First-principles data

Cu1 Li2 Sn2(101) slab (I4₁/amd), 8.6 Å thick film by HSE06 → electron work function 3.7 eV
Ag1 Ga4 Ir3 La2 (P-4m2), neutral Ga monovacancy (site 3 of 3), periodic cell with 30 atoms by PBEsol → density of states within about 0.4 eV of the Fermi energy 0.632 states/eV per atom
In1 Ni2 Pd1 Sb1(11-20) slab (P3m1), 8.4 Å thick film by HSE12s → calculated VBM–CBM gap 0.0 eV
Ge2 La1 Pd1 Zn1 (I-4m2), Ga substitutional on Zn, 1 out of 5 by optPBE-vdW → ΔE_sub 0.2 eV
Bi1 O3 Sc1(001) slab (P2₁/c), 3.8 Å thick film by TM (remark: doubtful: it includes the strain energy of another functional's geometry) → E_surf 0.6 J m⁻²
Ir3 Ti1 (P6₃/mmc), Mo substitutional on Ti, 1 out of 6 by AM05 (remark: doubtful: it includes the strain energy of another functional's geometry) → ΔE_sub 0.7 eV
Ba1 Ca1 Co1 N2 (C2/m) by MS1 (remark: doubtful: it includes the strain energy of another functional's geometry) → E_f -0.5 eV/atom
C2 Hf1 N2 Ti7 (Pmm2), F substitutional on N (next to 2 Hf and 4 Ti), 1 out of 6 by r2SCAN → density of states within about 0.4 eV of the Fermi energy 0.529 states/eV per atom